Calculated properties

r2SCAN+rVV10 gives tetragonal KCo2Sb2 in I4/mmm a shear modulus of 18 GPa and a Young's modulus of 45 GPa. r²SCAN predicts that monoclinic LiGaWTeO8 in P2 has a shear modulus of 75 GPa and a Young's modulus of 190 GPa. r²SCAN predicts that hexagonal Y2AgAlO5 in P-6m2 has a shear modulus of 38 GPa and a Young's modulus of 104 GPa. r2SCAN+rVV10 predicts that Tl3NbS4 in Fdd2 has a shear modulus of 7 GPa and a Young's modulus of 19 GPa. r2SCAN+rVV10 gives Ca2Ag4Sn3GeCl16 in P1 a shear modulus of 6 GPa and a Young's modulus of 15 GPa. r²SCAN predicts that tetragonal Mn11Pd21 in P4/mmm has a shear modulus of 60 GPa and a Young's modulus of 158 GPa. r²SCAN predicts that tetragonal SrLaScIrSiO3 in P4/nmm has a shear modulus of 78 GPa and a Young's modulus of 195 GPa. r2SCAN+rVV10 gives cubic LiSr4B3N6 in Im-3m a shear modulus of 44 GPa and a Young's modulus of 112 GPa. r2SCAN+U predicts that triclinic Ni7Al2O10 in P-1 has a shear modulus of 109 GPa and a Young's modulus of 275 GPa. r²SCAN gives monoclinic Zr19Te20 in Pm a shear modulus of 51 GPa and a Young's modulus of 127 GPa. r²SCAN predicts that tetragonal Pt2TiO6 in P4_2/mnm has a shear modulus of 84 GPa and a Young's modulus of 228 GPa. r²SCAN predicts that monoclinic Cs2Rb2Ge4Ta2O15 in C2 has a shear modulus of 25 GPa and a Young's modulus of 64 GPa. r2SCAN+rVV10 predicts that monoclinic CaY2HfTe6 in C2/m has a shear modulus of 14 GPa and a Young's modulus of 35 GPa. r²SCAN predicts that trigonal CsTi15O6N12 in P-31m has a shear modulus of 57 GPa and a Young's modulus of 147 GPa. r²SCAN predicts that A15 Zr3Sn has a shear modulus of 48 GPa and a Young's modulus of 126 GPa. r²SCAN predicts that CaMn(BO3)2 in R-3 has a shear modulus of 70 GPa and a Young's modulus of 180 GPa. r²SCAN gives triclinic Ni(C4H6N8)(N3)2 in P-1 a shear modulus of 7 GPa and a Young's modulus of 18 GPa. r²SCAN predicts that rhombohedral Mg2PBr in R-3m has a shear modulus of 19 GPa and a Young's modulus of 52 GPa. r²SCAN gives tetragonal Mg2Ir in I4/mmm a shear modulus of 55 GPa and a Young's modulus of 136 GPa. r2SCAN+rVV10 predicts that tetragonal BaThSbS in P4/nmm has a shear modulus of 31 GPa and a Young's modulus of 80 GPa. r2SCAN+rVV10 predicts that Cs5BiHfO3 in P21/m has a shear modulus of 12 GPa and a Young's modulus of 31 GPa. r²SCAN predicts that orthorhombic Ti7Al13 in Pmmm has a shear modulus of 88 GPa and a Young's modulus of 212 GPa. r²SCAN gives monoclinic Ca2UN3 in C2/m a shear modulus of 77 GPa and a Young's modulus of 194 GPa. r²SCAN predicts that monoclinic YSc3Hf5Ge8Se24 in Cm has a shear modulus of 20 GPa and a Young's modulus of 49 GPa. r²SCAN gives hexagonal Ru3Ir in P6_3/mmc a shear modulus of 199 GPa and a Young's modulus of 503 GPa. r²SCAN predicts that PbMg31Zn8O40 in I4/m has a shear modulus of 111 GPa and a Young's modulus of 272 GPa. r2SCAN+D4 gives beta-GaGeTe a shear modulus of 21 GPa and a Young's modulus of 51 GPa. r²SCAN predicts that monoclinic Na2NiGa6Al20O41 in C2/m has a shear modulus of 93 GPa and a Young's modulus of 236 GPa. r2SCAN+rVV10 gives AcI3 in Cmcm a shear modulus of 12 GPa and a Young's modulus of 29 GPa. r²SCAN gives Y3Cu5 in Cmcm a shear modulus of 18 GPa and a Young's modulus of 50 GPa. r²SCAN predicts that cubic Li3YN2 in Ia-3 has a shear modulus of 47 GPa and a Young's modulus of 120 GPa. r²SCAN predicts that monoclinic RhAuSn2 in C2/m has a shear modulus of 38 GPa and a Young's modulus of 102 GPa.